Calculated properties

| Formula | Space group | Case | Method | Result | experiment |
|---|---|---|---|---|---|
| GeS | - | sheet | HSE06@PBE | theoretical largest energy gap near the Fermi level 2.499 eV; theoretical energy gap between occupied and unoccupied states 2.499 eV | - |
| β-Si3N4 | P63/m | (0001) surface, 7.3 Å film | MS2 | electron affinity χ 3.70 eV | Si3N4 (amorphous): electron affinity = 2.1 eV |
| AuInSeTe | R3m | - | DFT (PBE) | minimum optical phonon frequency ω_min at the Γ point (imaginary modes negative) 27.80 1/cm | - |
| Pb2SSe | R-3m | neutral S vacancy, 28-atom cell | DFT (PBEsol) | mean outward relaxation of the nearest neighbours around the defect -0.044 angstrom; largest displacement magnitude among host-lattice atoms 0.088 angstrom | - |